- VRuCoSi3 in R3m: HSE06 formation energy from the elements -0.32 eV per atom
- O9 Sn2 Sr3 Ti1 in P-3m1: r2SCAN average high-frequency dielectric constant 4.280, directionally averaged long-wavelength refractive index 2.069, n_e − n_o -0.011
- Cd1 In1 Rh2 in Fm-3m: HSE06 (remark: without LO-TO splitting) ω_max(Γ) 190 cm-1
- InVO4 in P2/c, on the lattice of InTaO4: evGW0@r2SCAN calculated band-gap energy 3.14 eV